Simulation summary

Formula, Theory, Remark, log10 of the desorption rate constant in s⁻¹ at 200 °C, log10 of the desorption rate constant in s⁻¹ at 300 °C, log10 of the desorption rate constant in s⁻¹ at 400 °C
SiBr2Cl2 adsorbed on Si-terminated ZrSi2(021) (axes c < a < b), detailed balance with unit sticking on rev-vdW-DF2, this method missed its lab check on binding energies, 12.7, 13.4, 13.8